Task: estimate the r²SCAN+rVV10 result for a La₃Si₃Cl₂(1 0 0) slab in C2/m, monoclinic (outermost layer Cl, subsurface Cl).
Answer: workfunction 3.87 eV

Task: estimate the r²SCAN result for an Al₄IrNiSc₂(1 0 0) slab in Amm2, orthorhombic (outermost layer Al, subsurface ScIr).
Answer: workfunction 3.94 eV

Task: estimate the r²SCAN+rVV10 result for the (10-11) surface of Pb2Bi2Te5 in P-3m1 (ending in Te over Te and Te).
Answer: workfunction 4.91 eV

Task: estimate the r²SCAN result for a Ru₃Zr₂Sb₂(011̄2) slab in R3m, rhombohedral (outermost layer a half-occupied layer of Ru, subsurface 2 Sb).
Answer: workfunction 4.60 eV

Task: estimate the r²SCAN result for a double perovskite OsCaBa₂O₆(1 0 0) slab (outermost layer a half-occupied layer of O, subsurface CaOsO₄).
Answer: workfunction 4.56 eV

Task: estimate the r²SCAN result for the (100) surface of Nb2CrB2 in P4/mbm (ending in half a plane of Cr over B).
Answer: workfunction 4.03 eV

Q: What does r²SCAN give for a Ga₄CoSr(1 0 0) slab in Pmma, orthorhombic (outermost layer Ga, subsurface Ga and SrCoGa)?
A: The workfunction is 4.33 eV.

Task: estimate the r²SCAN result for a ZnAu₂CuMg₂Sc₂(1 0 1) slab in P4̄m2, tetragonal (outermost layer 2 Mg, subsurface 2 Au).
Answer: workfunction 3.46 eV

Task: estimate the r²SCAN result for the (011) surface of CaLa3Au2 in Pmc21 (ending in La over La, Au and La).
Answer: workfunction 2.67 eV

Task: estimate the r²SCAN result for an IrBaO₂(1 1 0) slab in Cmcm, orthorhombic (outermost layer Ba, subsurface O).
Answer: workfunction 1.96 eV

Task: estimate the r²SCAN result for the (001) surface of CrFe2Rh in I4/mmm (ending in CrRh over 2 Fe).
Answer: workfunction 4.24 eV

Q: What does r²SCAN give for a Sn₅Rh₃La₂(1 0 1) slab in Ibam, orthorhombic (outermost layer Rh, subsurface Sn)?
A: The workfunction is 4.01 eV.

Task: estimate the r²SCAN result for an Al₈Fe₄Dy(1 0 0) slab in I4/mmm, tetragonal (outermost layer Al, subsurface Al and 4 Fe).
Answer: workfunction 4.36 eV

Task: estimate the r²SCAN result for a Ta₆CN₂(0001) slab in P3̄1m, trigonal (outermost layer 2 N, subsurface 3 Ta).
Answer: workfunction 5.00 eV

Q: What does r²SCAN give for a Pt₅La(101̄1) slab in P6/mmm, hexagonal (outermost layer Pt, subsurface LaPt₂)?
A: The workfunction is 4.39 eV.

Q: What does r²SCAN give for an Al₂BaGe₂(1 0 1) slab in Pnma, orthorhombic (outermost layer Ge, subsurface Al and Ge)?
A: The workfunction is 4.07 eV.

Q: What does r²SCAN give for a CuZr₃Y₃Te₂(112̄0) slab in P6̄2m, hexagonal (outermost layer Y, subsurface 2 Zr)?
A: The workfunction is 2.83 eV.

Q: What does r²SCAN give for an Al₄Ga₂PtLa(0 0 1) slab in P4/mmm, tetragonal (outermost layer a half-occupied layer of La, subsurface Ga)?
A: The workfunction is 3.16 eV.

Q: What does r²SCAN give for the (100) surface of ScInGa2 in P4/mmm (ending in InGa over ScGa)?
A: The workfunction is 4.20 eV.

Task: estimate the r²SCAN result for the (100) surface of La2IrPd3Ga4 in P-4m2 (ending in LaIrPdGa2 over LaPd2Ga2).
Answer: workfunction 3.80 eV

Q: What does r²SCAN give for a NaCl-type CeN(1 1 1) slab (outermost layer a half-occupied layer of Ce, subsurface N)?
A: The workfunction is 2.62 eV.

Task: estimate the r²SCAN result for an AlCuY(112̄1) slab in P6̄2m, hexagonal (outermost layer Al, subsurface Cu).
Answer: workfunction 4.04 eV

Q: What does r²SCAN give for a FeTa₂B₂(1 0 0) slab in P4/mbm, tetragonal (outermost layer a half-occupied layer of Fe, subsurface B)?
A: The workfunction is 4.39 eV.

Q: What does r²SCAN give for the (010) surface of Mn3Ni2RhP3 in Amm2 (ending in Mn over P)?
A: The workfunction is 4.07 eV.